Calculated properties

Formula; Symmetry; Case; Functional; Remark; Result
Ni2Sn; Pmmn, No. 59; -; HISS; -; DOS within ~0.2 eV of E_F 0.237 states/eV per atom
Sr2BiSb2; Immm; -; TM; -; DOS within ~0.2 eV of E_F 0.404 states/eV per atom
Zr2VIn; P4/mmm, No. 123; -; r2SCAN; -; "DOS within ~0.2 eV of E_F 1.117 states/eV per atom; mean carrier speed at the Fermi energy 2.675 10⁵ m/s; direction-averaged Drude plasma frequency 3.501 eV; in-plane Drude plasma frequency 4.065 eV; c-axis Drude plasma frequency 1.929 eV; direction-averaged ρλ 12.67 10⁻¹⁶ Ω m²"
Pb2C; I-4m2, No. 119; -; PBEsol; doubtful; DOS within ~0.2 eV of E_F 0.462 states/eV per atom
WCo2; Fd-3m, No. 227; constrained to the TaCo2 lattice; PBEsol; -; "DOS within ~0.2 eV of E_F 1.696 states/eV per atom; spin polarization near E_F -17.18 %; largest single-site spin moment (m_max) 0.425 μB"
Au4Ag2ZnCd; I4/mmm, No. 139; -; BLYP; -; DOS within ~0.2 eV of E_F 0.284 states/eV per atom
copper tantalum nitride (CuTaN2); P4/mmm, No. 123; -; PBEsol; -; "DOS within ~0.2 eV of E_F 0.412 states/eV per atom; mean carrier speed at the Fermi energy 5.746 10⁵ m/s; direction-averaged Drude plasma frequency 6.693 eV; in-plane Drude plasma frequency 6.904 eV; c-axis Drude plasma frequency 6.248 eV; direction-averaged ρλ 7.593 10⁻¹⁶ Ω m²"
B19 TiAu martensite; -; +1% biaxial strain parallel to (001); r2SCAN; doubtful: the average over energy may be far from the value at the Fermi level itself, and can even change the other way; DOS within ~0.2 eV of E_F 0.749 states/eV per atom
Mo2BSi; P63/mmc, No. 194; constrained to the Mo2BGe lattice; r2SCAN; -; DOS within ~0.2 eV of E_F 0.491 states/eV per atom
Ta2CTe2; R-3m, No. 166; constrained to the Ta2CSe2 lattice; HSE03; -; DOS within ~0.2 eV of E_F 0.170 states/eV per atom
ordered Sn0.5Ge2.5Pb; Cmm2, No. 35; -; LAK; -; DOS within ~0.2 eV of E_F 0.078 states/eV per atom
Si3C; R-3m; -; PBEsol; -; DOS within ~0.2 eV of E_F 0.208 states/eV per atom
MgRuPdIn; F-43m, No. 216; -; r2SCAN; -; "DOS within ~0.2 eV of E_F 0.398 states/eV per atom; mean carrier speed at the Fermi energy 5.950 10⁵ m/s"
AgZnGe; F-43m; -; r2SCAN; -; "DOS within ~0.2 eV of E_F 0.320 states/eV per atom; mean carrier speed at the Fermi energy 11.05 10⁵ m/s; direction-averaged Drude plasma frequency 7.583 eV; direction-averaged ρλ 9.944 10⁻¹⁶ Ω m²"
Ta2NbN3; Cm, No. 8; -; PBEsol; -; "DOS within ~0.2 eV of E_F 0.059 states/eV per atom; Hill shear modulus 247.3 GPa; aggregate Young's modulus Y (VRH) 602.3 GPa; Poisson's ratio (Voigt–Reuss–Hill average) 0.217; longitudinal sound velocity v_l (polycrystalline) 7.282 km/s; v_t (polycrystal) 4.375 km/s"
WIr4Al5; P4/mmm; -; HSE06; -; DOS within ~0.2 eV of E_F 0.242 states/eV per atom
Ru2Pt; I4/mmm; -; vdW-DF-C09; -; "DOS within ~0.2 eV of E_F 0.895 states/eV per atom; mean carrier speed at the Fermi energy 5.369 10⁵ m/s"
W3Ge; Pm-3n, No. 223; constrained to the Cr3Ge lattice; HSE06; -; DOS within ~0.2 eV of E_F 0.240 states/eV per atom
Zr2GaBi3; P-4m2; -; LDA; -; DOS within ~0.2 eV of E_F 0.459 states/eV per atom
Rb2MoCl4Br2; I4/mmm, No. 139; -; PBEsol+SOC; -; "DOS within ~0.2 eV of E_F 0.621 states/eV per atom; largest single-site spin moment (m_max) 1.629 μB; largest orbital moment magnitude on any atom 0.147 μB"
Heusler GdPd2In; -; (001) plane strained biaxially by +2%, remaining dimensions unchanged; optB88-vdW+U; -; "DOS within ~0.2 eV of E_F 0.585 states/eV per atom; mean carrier speed at the Fermi energy 6.309 10⁵ m/s; spin polarization near E_F 3.90 %; largest single-site spin moment (m_max) 6.915 μB; E_strain 9.688 meV per atom; mean in-plane stress (negative in compression) 3.940 GPa"
Ta2VC2; R-3m; -; rev-vdW-DF2; -; DOS within ~0.2 eV of E_F 0.388 states/eV per atom
PbGe5; P3m1, No. 156; -; PBEsol; -; "DOS within ~0.2 eV of E_F 0.127 states/eV per atom; Hill shear modulus 28.85 GPa; aggregate Young's modulus Y (VRH) 73.70 GPa; elastic stiffness constant C11 94.98 GPa; elastic stiffness constant C12 34.55 GPa; elastic stiffness constant C13 34.30 GPa"
Mn2C; I4/mcm, No. 140; constrained to the Mn2B lattice; rSCAN; -; "DOS within ~0.2 eV of E_F 0.817 states/eV per atom; spin polarization near E_F 44.15 %; largest single-site spin moment (m_max) 2.050 μB"
Ta2ZnAl; Amm2, No. 38; +2% biaxial strain parallel to (001); HSE06; -; "DOS within ~0.2 eV of E_F 0.339 states/eV per atom; mean carrier speed at the Fermi energy 4.791 10⁵ m/s; E_strain 13.59 meV per atom; mean in-plane stress (negative in compression) 6.486 GPa"
Ba5In; P4/mmm; -; rev-vdW-DF2; -; DOS within ~0.2 eV of E_F 1.478 states/eV per atom
Mo4ZnSiC2; P-6m2; on the lattice of Mo4ZnGaC2; r2SCAN; doubtful: the average over energy may be far from the value at the Fermi level itself, and can even change the other way; DOS within ~0.2 eV of E_F 0.463 states/eV per atom
Ni3In2Se2; R-3m; at 8 GPa; r²SCAN+SOC; -; DOS within ~0.2 eV of E_F 0.470 states/eV per atom
Ag5Sn; P-62m, No. 189; -; vdW-DF-cx; -; DOS within ~0.2 eV of E_F 0.316 states/eV per atom
Ta2NbIr; Fm-3m, No. 225; -; HSE06; -; "DOS within ~0.2 eV of E_F 0.227 states/eV per atom; mean carrier speed at the Fermi energy 3.747 10⁵ m/s"
PtSi2; Pnnm, No. 58; -; r²SCAN+rVV10; -; DOS within ~0.2 eV of E_F 0.297 states/eV per atom
ZrAuZn4; P6/mmm, No. 191; +0.8% biaxial strain parallel to (11-20); HSE06; -; "DOS within ~0.2 eV of E_F 0.362 states/eV per atom; E_strain 1.366 meV per atom; mean in-plane stress (negative in compression) 1.618 GPa"